| formula | symmetry | method | remark | result |
|---|---|---|---|---|
| CdWF6 | R-3 | PBEsol | - | mean atomic volume 22.8 Å3/atom |
| Cr3Ir13 | Amm2 | PBEsol | doubtful | net magnetic moment μ 0.04 Bohr magnetons per atom |